Computed values

HfCoSi3 in Cmmm
functional: DFT (PBEsol)
electronic density of states near the Fermi level (within about 0.2 eV): 0.276 states/eV per atom

(110) YTi2Co3 surface in P4/mmm, no. 123, 10.5 Å film
functional: vdW-DF-C09
electronic density of states near the Fermi level (within about 0.2 eV): 0.934 states/eV per atom

Sc4Ir2Pt in R-3m
functional: r²SCAN-L
electronic density of states near the Fermi level (within about 0.2 eV): 0.537 states/eV per atom

(100) Pd5In2Ge surface in Pbam, no. 55, 14.0 Å film
functional: DFT (PBEsol)
electronic density of states near the Fermi level (within about 0.2 eV): 0.383 states/eV per atom

(110) CaYPt2 surface in Amm2, no. 38, 10.0 Å film
functional: HSE12s
electronic density of states near the Fermi level (within about 0.2 eV): 0.412 states/eV per atom

Ba8Au2P in C2/m, (100) surface, 19.9 Å film
functional: mTASK
electronic density of states near the Fermi level (within about 0.2 eV): 0.655 states/eV per atom

MnIr5, slab model of the (010) surface, about 11 Å thick, with Co for the outermost Ir
functional: DFT (r2SCAN)
electronic density of states near the Fermi level (within about 0.2 eV): 0.700 states/eV per atom
spin polarization around the Fermi energy: 0.30 %
highest spin magnetic moment among all atomic sites: 3.483 Bohr magnetons

Pt6Ni2Al, slab model of the (001) surface, about 8 Å thick (on the ordered crystal's own axes), with Ir for the outermost Pt
functional: DFT (PBEsol)
electronic density of states near the Fermi level (within about 0.2 eV): 1.526 states/eV per atom
spin polarization around the Fermi energy: -8.02 %
highest spin magnetic moment among all atomic sites: 0.195 Bohr magnetons

Sc4Au2AgGa in R-3m, (11-20) surface, 11.9 Å film
functional: hybrid DFT (HSE06)
electronic density of states near the Fermi level (within about 0.2 eV): 0.564 states/eV per atom

SrIrSi in P4/nmm, no. 129
functional: hybrid DFT (HSE06)
electronic density of states near the Fermi level (within about 0.2 eV): 0.406 states/eV per atom

(11-20) Ti3VCN3 surface in R3m, no. 160, 7.4 Å film
functional: DFT (PBEsol)
electronic density of states near the Fermi level (within about 0.2 eV): 0.524 states/eV per atom

(100) RhAg2Zn5 surface in I4/mmm, no. 139, 9.8 Å film
functional: DFT (PBEsol)
electronic density of states near the Fermi level (within about 0.2 eV): 0.268 states/eV per atom

ScNbRuRh in F-43m, (110) surface, 13.4 Å film
functional: vdW-DF-cx
remark: doubtful
electronic density of states near the Fermi level (within about 0.2 eV): 0.793 states/eV per atom

(110) V3Cr5 surface in P4/mmm, no. 123, 4.0 Å film
functional: r²SCAN+rVV10
electronic density of states near the Fermi level (within about 0.2 eV): 1.726 states/eV per atom

MnNi2 in I41/amd, (001) surface, 21.5 Å film
functional: hybrid DFT (HSE06)
electronic density of states near the Fermi level (within about 0.2 eV): 0.251 states/eV per atom
spin polarization around the Fermi energy: -20.61 %
highest spin magnetic moment among all atomic sites: 4.130 Bohr magnetons

(100) La2NiAl4Ge2 surface in I4/mmm, no. 139, 6.3 Å film
functional: hybrid DFT (HSE06)
electronic density of states near the Fermi level (within about 0.2 eV): 0.316 states/eV per atom